Calculated properties

MgZn5Al in Pnma
functional: r2SCAN
field gradient Vzz (Mg): 0.62 ×10²¹ V/m²
field gradient's asymmetry (Mg): 0.04
quadrupole coupling size (Mg): 2.98 MHz
highest NQR line (Mg): 0.894 MHz
field gradient Vzz (Al): -1.45 ×10²¹ V/m²
field gradient's asymmetry (Al): 0.30

IrAsSe in Pbca
functional: r2SCAN
formation energy: -0.59 eV/atom

ZrTiSnC in P63mc
functional: r2SCAN
interband ε2 (3 eV): 15
interband ε2 (5 eV): 11

Pd2Hg5 in P4/mbm
functional: r2SCAN
states at the Fermi level per eV per atom of its element (Pd 4d): 0.37
states at the Fermi level per eV per atom of its element (Hg 5d): 0.011

Cs2AgAl3F12 in R-3m
functional: r2SCAN
field gradient Vzz (Cs): -3.29 ×10²¹ V/m²
field gradient's asymmetry (Cs): 0.00
quadrupole coupling size (Cs): 0.273 MHz
highest NQR line (Cs): 0.059 MHz
field gradient Vzz (Ag): 1.75 ×10²¹ V/m²
field gradient's asymmetry (Ag): 0.00

YMgZn2 in P63/mmc
functional: r2SCAN
interband ε2 (0.5 eV): 27
interband ε2 (0.75 eV): 22
interband ε2 (1 eV): 31
interband ε2 (1.25 eV): 34
interband ε2 (1.5 eV): 28
interband ε2 (2 eV): 22

La2AgZn3Al4 in P-4m2
functional: r2SCAN
bulk modulus: 79 GPa

Cs3CePm2S6 in C2/m
functional: r2SCAN+rVV10
remark: 4f levels left out
computed least direct gap: 0.57 eV

Ba3CaU2O9 in P-3m1
functional: HSE06
computed least direct gap: 3.83 eV

W2Rh3Ir3 in Amm2
functional: r2SCAN
states at the Fermi level per eV per atom of its element (W 5d): 0.50
states at the Fermi level per eV per atom of its element (Rh 4d): 0.72
states at the Fermi level per eV per atom of its element (Ir 5d): 0.53

La2Y2CBi2 in I4/mmm
functional: r2SCAN+rVV10
interband ε2 (3 eV): 10
interband ε2 (5 eV): 11

Ba2CaPt2 in P4/mbm
functional: r2SCAN
wavelength (dip in reflectance): 630 nm
reflectance (dip in reflectance): 35 %